Simulation summary

Compound, Space group, Method, Energy of formation [eV/atom]
O6 Sb2 Zn1, "P42/mnm, no. 136", HSE06 hybrid DFT, -1.45